{"compound": "Ca5CoO6", "space_group": "C2/m", "method": "r2SCAN+U", "conduction-band density-of-states effective mass [m_0]": 5.2, "effective density of states in the conduction band at 300 K [per cm³]": 3e+20, "energy separation to the next conduction band of the same spin [eV]": 0.93, "separation between the spin-up and spin-down conduction band minima [eV]": 1.12, "hole effective mass m_h* [m_0]": 3.4, "valence-band density-of-states effective mass [m_0]": 2.7}
{"compound": "Ba4SrO5", "space_group": "I4/m", "method": "r2SCAN + SOC", "valence-band spin splitting [meV]": 0.00, "k-linear spin-splitting coefficient of the valence band [eV Å]": 0.00, "spin-splitting energy ΔE (CB) [meV]": 0.00, "linear spin-splitting coefficient of the conduction band [eV Å]": 0.00}
{"compound": "Y2ScZrSb4", "space_group": "P2/m", "method": "r2SCAN+rVV10", "ε′(633 nm)": 9.8, "imaginary dielectric function ε_2(633 nm)": 14}
{"compound": "TlNiAsBr6", "space_group": "P312", "method": "r2SCAN+U+rVV10 shifted to the HSE06 gap", "photon energy at which the direct absorption coefficient reaches 1 μm⁻¹ [eV]": 3.03, "theoretical onset–gap separation (E_onset − E_gap) [eV]": 0.19, "photon energy at which the direct absorption coefficient reaches 10 μm⁻¹ [eV]": 3.77, "direct absorption coefficient at 589 nm [per μm]": 0.00, "ideal PCE at 0.5 μm absorber thickness (direct transitions only) [%]": 3.8}
{"compound": "KBa3TaO6", "space_group": "R-3c", "method": "DFT (r2SCAN)", "Ba quadrupolar coupling constant C_Q (absolute value) [MHz]": 96.1, "Ba NQR frequency ν_NQR (highest line) [MHz]": 48.1, "zz component of the Ta electric-field-gradient tensor in its principal axis system [×10²¹ V/m²]": 3.39, "η_Q(Ta)": 0.00, "Ta quadrupolar coupling constant C_Q (absolute value) [MHz]": 260, "Ta NQR frequency ν_NQR (highest line) [MHz]": 55.7}
{"compound": "Zr2PdZn2", "space_group": "P4/mbm", "method": "DFT (r2SCAN)", "CIELAB lightness L*": 77, "color coordinate a*": 1, "CIELAB b*": 6, "colour coordinate C* (CIELAB)": 6}
{"compound": "La2Pd3AgGa4", "space_group": "P-4m2", "method": "DFT (r2SCAN)", "zz component of the La electric-field-gradient tensor in its principal axis system [×10²¹ V/m²]": 5.09, "η_Q(La)": 0.02, "La quadrupolar coupling constant C_Q (absolute value) [MHz]": 25.3, "La NQR frequency ν_NQR (highest line) [MHz]": 5.43, "zz component of the Ag electric-field-gradient tensor in its principal axis system [×10²¹ V/m²]": 3.29, "η_Q(Ag)": 0.00}
{"compound": "Y4Ni3Bi8", "space_group": "P-4m2", "method": "r2SCAN+rVV10", "Ni–Bi nearest-neighbor distance [angstrom]": 2.58, "Y–Ni nearest-neighbor distance [angstrom]": 3.08, "shortest Bi–Bi bond length [angstrom]": 3.16}
{"compound": "Pd4In3Ga", "space_group": "P4/mmm", "method": "DFT (r2SCAN)", "mean atoms-in-molecules (AIM) basin volume for Pd [Å^3]": 18.1, "mean atoms-in-molecules (AIM) basin volume for In [Å^3]": 16.3, "mean atoms-in-molecules (AIM) basin volume for Ga [Å^3]": 12.5}
{"compound": "K(HF)(H2PO4)", "space_group": "P2_1/c", "method": "DFT (r2SCAN)", "O 2p electron count per atom (filled states)": 5.0, "O 2p-band center vs. VBM (occupied states) [eV]": -2.53, "F 2p electron count per atom (filled states)": 5.7, "F 2p-band center vs. VBM (occupied states) [eV]": -2.55}
{"compound": "C13H19NO3", "space_group": "P-1", "method": "r2SCAN+rVV10", "mean atoms-in-molecules (AIM) basin volume for C [Å^3]": 8.7, "mean atoms-in-molecules (AIM) basin volume for H [Å^3]": 5.7, "mean atoms-in-molecules (AIM) basin volume for O [Å^3]": 15.7, "mean atoms-in-molecules (AIM) basin volume for N [Å^3]": 12.8}
{"compound": "PaMnAsO", "space_group": "P4/nmm", "method": "DFT (r2SCAN)", "μ_0M_s [T]": 0.54, "spin polarization P at the Fermi energy [%]": -93}
{"compound": "CaLu2", "space_group": "Fd-3m", "method": "DFT (r2SCAN)", "PDOS(E_F) of calcium 3d orbitals per eV per atom of Ca": 0.58, "PDOS(E_F) of lutetium 5d orbitals per eV per atom of Lu": 1.36, "PDOS(E_F) of lutetium 4f orbitals per eV per atom of Lu": 0.002}
{"compound": "C8H9BO5", "space_group": "P-1", "method": "r2SCAN+rVV10", "H–O nearest-neighbor distance [angstrom]": 0.97, "C–H nearest-neighbor distance [angstrom]": 1.08, "C–O nearest-neighbor distance [angstrom]": 1.24, "B–O nearest-neighbor distance [angstrom]": 1.35, "shortest C–C bond length [angstrom]": 1.38}
{"compound": "KNi2(SeO4)2(OH)·H2O", "space_group": "Cm", "method": "r2SCAN+U shifted to the HSE06 gap", "photon energy at which the direct absorption coefficient reaches 1 μm⁻¹ [eV]": 5.21, "theoretical onset–gap separation (E_onset − E_gap) [eV]": 0.52, "photon energy at which the direct absorption coefficient reaches 10 μm⁻¹ [eV]": 6.19, "direct absorption coefficient at 589 nm [per μm]": 0.00, "ideal PCE at 0.5 μm absorber thickness (direct transitions only) [%]": 0.0}
{"compound": "Sr2V3O8", "space_group": "C2/m", "method": "hybrid DFT (HSE06)", "theoretical bandgap [eV]": 2.64}